DFT results

formula, space group, case, theory, remark, result
O interstitial near the amorphous SiO2/amorphous InGaZnO4 interface, -, "0.4 Å into the amorphous InGaZnO4 from interface 2, bonded to 1 O + 1 Si at charge +1, bonded to 1 Si + 1 Zn at charge -2", DFT (r2SCAN), one site in one model; a metastable level in HSE06; the glass itself may hold the carrier; the defect moves or rebonds away from this site; not converged with the cell's size; the same calculation in HSE06 missed its lab check, -1/-2 trap level above the valence band edge of amorphous InGaZnO4 0.69 eV
"SiO2(0001) (α-quartz, 9.7 geminal SiOH/nm²)", -, "etch step (*O)SiF3 + MeOH(g) → *OH + SiF3(OCH3)(g) (MeOH breaking the last Si-O back bond; once the site has reacted with 1 HF), 1.44 nm² cell", HSE06-D3(BJ)//r2SCAN+rVV10 with a ωB97M-V cluster correction, r2SCAN+rVV10 missed its lab check on barriers, "activation barrier relative to the adsorbed reactants 1.34 eV; transition-state energy minus the sum of the isolated reactant energies 0.68 eV; ΔE‡_rev (adsorbed products → TS) 0.69 eV; overall activation energy (maximum energy rise from any state to any later state, desorption included) 1.34 eV"
"HfO2 (amorphous, 6.7 surface F per nm²)", -, "reaction F* + SiMe3(NMe2) → NMe2* + SiMe3F (SiMe3(NMe2) = (dimethylamino)trimethylsilane), 1.19 nm² cell, gas at 10 Pa", transition-state theory on ωB97M-V//r2SCAN+rVV10, r2SCAN+rVV10 missed its lab check on sticking probabilities; one patch of a glass that a learned potential made; the slab has a lower form, "Arrhenius activation energy at 250 °C, relative to the adsorbed state 1.66 eV; base-10 logarithm of the unimolecular rate constant from the adsorbed state in s⁻¹ at 250 °C -3.1; decadic logarithm of the reverse reaction rate constant, k in s⁻¹, at 250 °C 6.1; log10 of the reaction probability at 250 °C -7.8"
amorphous In-Zn oxide (In:Zn = 1:5), -, "O atom (neighbours Zn at 1.88 Å (which has 3 O), Zn at 1.95 Å (4 O), Zn at 1.97 Å (4 O); 2.62 Å from the defect) at interstitial H (charge 0; as H on metal; nearest metals Zn at 1.7 Å, Zn at 1.7 Å, Zn at 2.4 Å, Zn at 2.5 Å and Zn at 2.9 Å)", DFT (r2SCAN), a learned potential made the glass; the structure isn't a minimum in HSE06; this form is never the stable one in HSE06, ¹⁷O isotropic hyperfine coupling constant -15.8 MHz; principal value of A(¹⁷O) with the smallest magnitude 0.1 MHz; ¹⁷O HFC tensor principal value of intermediate magnitude -0.2 MHz; largest-magnitude principal component of the oxygen-17 hyperfine interaction -47.2 MHz
the gas-phase dissociation SnF(dmamp)⁻ (rearranged) → Sn(dmamp)⁻ (rearranged) + F, -, dmamp: 1-dimethylamino-2-methyl-2-propoxo, ωB97M-V//ωB97X-D3(BJ), not checked against measurements, ΔE_diss(0 K) 5.28 eV
AlI3* + RhCl3* → AlClI3* + RhCl2* on RhAl(110) (Al/Rh termination), -, -, rev-vdW-DF2, "close to its periodic image, so may depend on the cell's size; further bonds break past the saddle", "stretched Rh-Cl bond length in the TS geometry (bond breaking) 2.89 Å; Al-Cl bond length in the transition state (forming bond) 3.21 Å; absolute value of the transition-state imaginary frequency, frozen slab 13 cm⁻¹; net Bader charge of the adsorbate at the transition state -1.68 e; ZPE(TS) − ZPE(reactant state) 0.00 eV"
Ir bulk, Fm-3m, etch reaction Ir(s) + 2 Hacac(g) → Ir(acac)2(g) + H2(g), RPBE//r2SCAN+rVV10, only r2SCAN+rVV10 has a lab check's verdict, overall reaction energy per removed atom 2.60 eV
C54 Si2Ti, -, Y_Ti, DFT (r2SCAN), not checked against measurements, relaxation volume 16.2 Å³; rate of change of formation energy with (001) in-plane biaxial tensile strain -225 meV/%; strain derivative of the defect formation energy under uniaxial tension along [100] -106 meV/%
amorphous In-Ga-Zn oxide (In:Ga:Zn = 2:3:1), -, "O atom (neighbours Ga at 1.81 Å (which has 4 O), Ga at 1.83 Å (4 O), In at 2.41 Å (5 O); 3.91 Å from the defect) at an O vacancy holding two H (charge 0; as two H on metals; the missing O was bonded to 2 In, 1 Ga and 1 Zn; nearest metals In at 1.8 Å, Ga at 2.1 Å, Zn at 2.4 Å, In at 2.4 Å and In at 3.4 Å)", DFT (r2SCAN), such values missed their lab check; a learned potential made the glass, ¹⁷O QCC (C_Q) 4.88 MHz; EFG asymmetry parameter η 0.64
CH3CH(C)NC(CH3)NCH(CH)CH3* fragmentation step giving CH3CH(CH)NC(CH3)N* + CH3CHC* on an Co(0001) slab, -, -, r2SCAN+rVV10//rev-vdW-DF2, the same calculation in rev-vdW-DF2 missed its lab check; its magnetic state may differ from rev-vdW-DF2's, forward activation barrier from the adsorbed reactant 0.26 eV
Cu, "Fm-3m, #225", "P_i, under 1 bar of P2, if no compound forms", PBEsol on rescaled r2SCAN geometries, not checked against measurements, base-10 logarithm of the solid solubility of phosphorus at 100 °C in atoms per matrix atom -21.3; base-10 logarithm of the solid solubility of phosphorus at 400 °C in atoms per matrix atom -13.5; base-10 logarithm of the solid solubility of phosphorus at 800 °C in atoms per matrix atom -9.8
H/Ge(100)-(2×1) at 1 ML coverage (one H on each dimerized Ge), -, "band of the bend of GeH bonded to three Ge (2 modes per cell) at the reacting site after the step Ge-H* + HfCl4 → Ge-HfCl3* + HCl, 1.3 nm² cell", DFT-PBEsol, the product may have lower forms, mean harmonic wavenumber weighted by IR intensity 531 cm⁻¹
amorphous In-Zn-O with In:Zn = 1:3, -, "O atom (neighbours Zn at 1.91 Å (which has 5 O), Zn at 1.99 Å (4 O), Zn at 2.05 Å (4 O), In at 2.11 Å (5 O)), defect-free, quenched sample 4, 1 eV broadening, energy scale calibrated to ZnO's measured peak", r2SCAN with half a core hole, such values missed their lab check; a learned potential made the glass, rising-edge energy at 0.25 Mb in the O K-edge absorption spectrum 531.45 eV; center of mass of the O K-edge XAS spectrum between 528 and 548 eV 539.00 eV; energy position of peak 1 of 3 in the O K-edge X-ray absorption near-edge structure 534.0 eV; O K-edge absorption peak energy (2nd of 3 peaks) 536.4 eV; energy of the 3rd of 3 peaks in the O K-edge XAS spectrum 539.5 eV
loss of CF3 from Ta(CF3)Cl4 to give TaCl4 in the gas phase, -, -, ωB97M-V//ωB97X-D3(BJ), not checked against measurements, ΔE_diss(0 K) 2.11 eV
α-Ga2O3, "R-3c, #167", "Y_Ga, neutral, 1e20 defects/cm³", PBEsol (partly with r2SCAN force constants) + T-matrix and Boltzmann transport, the same calculation in r2SCAN missed its lab check, mean phonon-defect scattering rate τ⁻¹ at a frequency of 1.5 THz 1.1 ns⁻¹; mean phonon-defect scattering rate τ⁻¹ at a frequency of 2 THz 4.6 ns⁻¹; mean phonon-defect scattering rate τ⁻¹ at a frequency of 3 THz 78 ns⁻¹; mean phonon-defect scattering rate τ⁻¹ at a frequency of 4 THz 69 ns⁻¹; mean phonon-defect scattering rate τ⁻¹ at a frequency of 6 THz 35 ns⁻¹; mean phonon-defect scattering rate τ⁻¹ at a frequency of 8 THz 91 ns⁻¹
amorphous InGaZnO4 (cooled at 270 K/ps), -, "O atom (bonded to 1 In and 3 Zn at 1.97 to 2.12 Å), defect-free, quenched sample 7", r2SCAN with semicore states, such values missed their lab check; a learned potential made the glass, ¹⁷O QCC (C_Q) 1.82 MHz